crystal & symmetry & case & method & result \\
\hline
FeCoS2 & #115 & constrained to the MnCoS2 lattice & DFT (LDA) & density of electronic states g(E) within roughly 0.2 eV on either side of the Fermi level 0.465 states/eV per atom; ⟨v_F⟩ 3.555 10⁵ m/s \\
NbSn2S6 & #148 & - & HSE06+D3(BJ) & compression modulus 45 GPa \\